DFT results

ZrTiSi2 (space group Pmmn) by PBE → enthalpy of formation -0.56 eV per atom
trigonal InBNSb (space group P3m1, No. 156), -0.75% biaxial strain in the (11-20) plane by r2SCAN → density of states at the Fermi level 0.120 states/eV per atom